Simulation summary

Formula  Space group  Case  Method  Remark  Result
Nb₃HfO₈  R3̄m  neutral vacancy on the Nb sublattice (V_Nb) (site 2 of 2), cell size N_atoms = 36  PBEsol  doubtful: the average over energy may be far from the value at the Fermi level itself, and can even change the other way  density of states within about 0.4 eV of the Fermi level 0.419 states/eV per atom
Ga₃AsN₂  I4̄m2  -  PBEsol  doubtful: the cell and its end members may not have kept one structure  energy of mixing from GaN and GaAs in the F-43m structure 269.1 meV/atom
MnP-type NiGe  -  -  PBE  -  density of states within about 0.2 eV of the Fermi level 0.271 states/eV per atom
InAlS3  R-3  (10-10) surface, 3.7 Å film  PBE  -  theoretical band gap 1.94 eV